the reaction MoH2Cp2* + O* → MoH2(cyclo[CCHCHCHCH])(Cp)* + OH* on Mo(111) by rev-vdW-DF2 (remark: further bonds break past the saddle) -> net Bader charge on the adsorbate in the transition state -2.90 e